Si: the Si(001) surface with 1 Ge and 2 Si added, structure 8c4f72 by r2SCAN meta-GGA -> energy from the start -0.44 eV